Computed values

crystal, symmetry, system, functional, result
Sn₄Co₂Fe, I4/mmm, -, PBEsol+SOC, density of states within about 0.2 eV of the Fermi energy 0.685 states/eV per atom; largest local spin magnetic moment μ_spin 1.525 μB; magnitude of the largest atomic orbital magnetic moment 0.081 μB
Cu₄ScY₃, P4/mmm, in the Y₃ScIr₄ lattice, r²SCAN, density of states within about 0.2 eV of the Fermi energy 0.573 states/eV per atom
AlGa₃N₂As₂, Cm, -, MS-PBEl, density of states within about 0.2 eV of the Fermi energy 0.124 states/eV per atom
Zn₃Ca₂, P3̄m1, -, rSCAN, density of states within about 0.2 eV of the Fermi energy 0.595 states/eV per atom